Calculated properties

Crystal	Case	Functional	Remark	Proportion of the ionic dielectric response along c arising from the soft phonon
anatase-phase TiO2 doped with 1 Ti-site and 1 interstitial Zn per 8-formula-unit cell	stress-free P1 structure, lowest-energy arrangement identified, parent anatase axes, a ≤ b	DFT-LDA	the same calculation in r2SCAN+rVV10 missed its lab check; the cell is polar, so this may be a frozen ferroelectric's response	0.07